Calculated properties

polar orthorhombic (Pca2_1) ZrO2, Sr on 3.12% of cation sites, compensating O vacancies on 1.56% of O sites, uncompensated O vacancies on 3.12% of O sites (unstressed, one Zr31SrO61 special quasi-random structure, single-domain, long axis labelled 1, positive 3 along the polarization relative to the fluorite parent phase) was studied in HSE06 (remark: not checked against measurements), where its piezo coefficient d33 equals -2.3 pm/V, its piezo coefficient d31 equals -2.6 pm/V, its piezo coefficient d32 equals -2.5 pm/V, its piezo coefficient d15 equals -3.3 pm/V, its piezo coefficient d24 equals 7.2 pm/V and its d33,f piezo coefficient of a clamped thin film (c-axis direction) equals -3.88 pm/V.
Within LDA, polar orthorhombic (Pca21) ZrO2 with Y on 6.25% of the cation sites and Mo on 3.12% of the cation sites (stress-free, one quasi-random Zr29Y2MoO64 cell, single domain, axis 1 the long one and 3 along the polarization as counted from fluorite) (remark: not checked against measurements) is found to have a piezo coefficient d33 of -3.7 pm/V, a piezo coefficient d31 of -1.4 pm/V, a piezo coefficient d32 of -3.0 pm/V, a piezo coefficient d15 of -2.1 pm/V, a piezo coefficient d24 of 9.9 pm/V and a d33,f piezo coefficient of a clamped thin film (c-axis direction) of -5.22 pm/V.
wurtzite ZnS with Cd on 50% of the cation sites (stress-free, one quasi-random Zn24Cd24S48 cell, single domain) was studied in LDA (remark: not checked against measurements; uncertain, as one strain is very soft), where its piezo coefficient d33 equals 4.9 pm/V, its piezo coefficient d31 equals -2.7 pm/V and its piezo coefficient d15 equals -7.3 pm/V.
Within r2SCAN+rVV10, Pca2₁ ZrO2 with Si on 3.12% and Ce on 3.12% of the cation sites (unstressed, one Zr30SiCeO64 special quasi-random structure, single-domain, long axis labelled 1, positive 3 along the polarization relative to the fluorite parent phase) (remark: not checked against measurements; uncertain, as one strain is very soft) is found to have a piezo coefficient d33 of -3.3 pm/V, a piezo coefficient d31 of -5.2 pm/V, a piezo coefficient d32 of -5.5 pm/V, a piezo coefficient d15 of -2.3 pm/V and a piezo coefficient d24 of 43.3 pm/V.
Pca2₁ Hf0.5Zr0.5O2 with Sr on 6.25% and W on 6.25% of the cation sites (unstressed, one Hf14Zr14Sr2W2O64 special quasi-random structure, single-domain, long axis labelled 1, positive 3 along the polarization relative to the fluorite parent phase) was studied in PBEsol (remark: not checked against measurements), where its piezo coefficient d33 equals -2.7 pm/V, its piezo coefficient d31 equals -4.6 pm/V, its piezo coefficient d32 equals -2.0 pm/V, its piezo coefficient d15 equals -3.5 pm/V, its piezo coefficient d24 equals 9.6 pm/V and its d33,f piezo coefficient of a clamped thin film (c-axis direction) equals -4.83 pm/V.
wurtzite-type ZnO with sodium substituted on 8.33% and boron on 8.33% of the cation sites (fully relaxed, single Zn40Na4B4O48 SQS, single domain) was studied in r2SCAN (remark: the same calculation in r2SCAN+rVV10 missed its lab check), where its piezo coefficient d33 equals 15.0 pm/V, its piezo coefficient d31 equals -6.8 pm/V, its piezo coefficient d15 equals -12.1 pm/V and its d33,f piezo coefficient of a clamped thin film (c-axis direction) equals 7.93 pm/V.
Within r2SCAN, polar orthorhombic (Pca21) Hf0.5Zr0.5O2 with N on 3.12% of the anion sites and F on 3.12% of the anion sites (stress-free, one quasi-random Hf16Zr16O60N2F2 cell, single domain, axis 1 the long one and 3 along the polarization as counted from fluorite) (remark: not checked against measurements) is found to have a piezo coefficient d33 of -1.0 pm/V, a piezo coefficient d31 of -3.6 pm/V, a piezo coefficient d32 of -2.2 pm/V, a piezo coefficient d15 of -3.5 pm/V, a piezo coefficient d24 of 6.9 pm/V and a d33,f piezo coefficient of a clamped thin film (c-axis direction) of -2.68 pm/V.
polar orthorhombic (Pca21) ZrO2 with Na on 6.25% of the cation sites and compensating vacancies on 4.69% of the O sites (stress-free, one quasi-random Zr30Na2O61 cell, single domain, axis 1 the long one and 3 along the polarization as counted from fluorite) was studied in r2SCAN (remark: not checked against measurements), where its piezo coefficient d33 equals -0.2 pm/V, its piezo coefficient d31 equals -1.3 pm/V, its piezo coefficient d32 equals -3.7 pm/V, its piezo coefficient d15 equals -0.1 pm/V, its piezo coefficient d24 equals 8.7 pm/V and its d33,f piezo coefficient of a clamped thin film (c-axis direction) equals -1.81 pm/V.
Within r2SCAN+rVV10, Pca2₁ HfO2 with La on 6.25% and W on 3.12% of the cation sites (unstressed, one Hf29La2WO64 special quasi-random structure, single-domain, long axis labelled 1, positive 3 along the polarization relative to the fluorite parent phase) (remark: not checked against measurements) is found to have a piezo coefficient d33 of -2.6 pm/V, a piezo coefficient d31 of -4.2 pm/V, a piezo coefficient d32 of -1.5 pm/V, a piezo coefficient d15 of -3.1 pm/V, a piezo coefficient d24 of 6.9 pm/V and a d33,f piezo coefficient of a clamped thin film (c-axis direction) of -4.33 pm/V.
polar orthorhombic (Pca21) HfO2 with Eu on 18.8% of the cation sites and compensating vacancies on 4.69% of the O sites (unstressed, one Hf26Eu6O61 special quasi-random structure, single-domain, long axis labelled 1, positive 3 along the polarization relative to the fluorite parent phase) was studied in r2SCAN (remark: not checked against measurements; the polar phase is strongly distorted; a more distorted form of the stress-free polar phase is lower; functionals disagree widely), where its piezo coefficient d33 equals -14.4 pm/V and its d33,f piezo coefficient of a clamped thin film (c-axis direction) equals -6.13 pm/V.
Within r2SCAN+rVV10, polar orthorhombic (Pca21) HfO2 with Y on 3.12% of the cation sites and H on 1.56% of the anion sites (stress-free, one quasi-random Hf31YO63H cell, single domain, axis 1 the long one and 3 along the polarization as counted from fluorite) (remark: not checked against measurements) is found to have a piezo coefficient d33 of -2.1 pm/V, a piezo coefficient d31 of -2.4 pm/V, a piezo coefficient d32 of -1.9 pm/V, a piezo coefficient d15 of -2.2 pm/V, a piezo coefficient d24 of 6.3 pm/V and a d33,f piezo coefficient of a clamped thin film (c-axis direction) of -3.42 pm/V.
Within PBEsol, wurtzite-type Al0.67Sc0.33N doped with hafnium on 8.33% of the cation sites and carbon on 8.33% of the anion sites (fully relaxed, single Al28Sc16Hf4C4N44 SQS, single domain) (remark: the same calculation in r2SCAN+rVV10 missed its lab check) is found to have a piezo coefficient d33 of 50.6 pm/V, a piezo coefficient d31 of -17.2 pm/V, a piezo coefficient d15 of -1.7 pm/V and a d33,f piezo coefficient of a clamped thin film (c-axis direction) of 21.41 pm/V.
Within r2SCAN, wurtzite-type GaN with beryllium substituted on 4.17% and silicon on 4.17% of the cation sites (fully relaxed, single Ga44Be2Si2N48 SQS, single domain) (remark: the same calculation in r2SCAN+rVV10 missed its lab check) is found to have a piezo coefficient d33 of 2.3 pm/V, a piezo coefficient d31 of -1.2 pm/V, a piezo coefficient d15 of -2.5 pm/V and a d33,f piezo coefficient of a clamped thin film (c-axis direction) of 1.70 pm/V.
Within HSE06, wurtzite-type GaN with magnesium substituted on 12.5% and tin on 12.5% of the cation sites (fully relaxed, single Ga36Mg6Sn6N48 SQS, single domain) (remark: the same calculation in r2SCAN+rVV10 missed its lab check) is found to have a piezo coefficient d33 of 4.2 pm/V, a piezo coefficient d31 of -1.9 pm/V, a piezo coefficient d15 of -3.6 pm/V and a d33,f piezo coefficient of a clamped thin film (c-axis direction) of 3.05 pm/V.
Within HSE06, Pca2₁ Hf0.5Zr0.5O2 with Sr on 6.25% and Ta on 12.5% of the cation sites (unstressed, one Hf13Zr13Ta4Sr2O64 special quasi-random structure, single-domain, long axis labelled 1, positive 3 along the polarization relative to the fluorite parent phase) (remark: not checked against measurements) is found to have a piezo coefficient d33 of -0.8 pm/V, a piezo coefficient d31 of -8.9 pm/V, a piezo coefficient d32 of -2.5 pm/V, a piezo coefficient d15 of -5.4 pm/V, a piezo coefficient d24 of 9.4 pm/V and a d33,f piezo coefficient of a clamped thin film (c-axis direction) of -3.47 pm/V.
Within r2SCAN+rVV10, polar orthorhombic (Pca21) ZrO2 with Al on 3.12% of the cation sites and H on 1.56% of the anion sites (stress-free, one quasi-random Zr31AlO63H cell, single domain, axis 1 the long one and 3 along the polarization as counted from fluorite) (remark: not checked against measurements) is found to have a piezo coefficient d33 of -3.1 pm/V, a piezo coefficient d31 of -2.8 pm/V, a piezo coefficient d32 of -3.1 pm/V, a piezo coefficient d15 of -3.3 pm/V, a piezo coefficient d24 of 8.6 pm/V and a d33,f piezo coefficient of a clamped thin film (c-axis direction) of -4.97 pm/V.
Within r2SCAN, polar orthorhombic (Pca21) HfO2 with Sc on 3.12% of the cation sites and P on 3.12% of the cation sites (stress-free, one quasi-random Hf30ScPO64 cell, single domain, axis 1 the long one and 3 along the polarization as counted from fluorite) (remark: not checked against measurements) is found to have a piezo coefficient d33 of -1.1 pm/V, a piezo coefficient d31 of -5.1 pm/V, a piezo coefficient d32 of -2.0 pm/V, a piezo coefficient d15 of -3.9 pm/V, a piezo coefficient d24 of 6.6 pm/V and a d33,f piezo coefficient of a clamped thin film (c-axis direction) of -3.16 pm/V.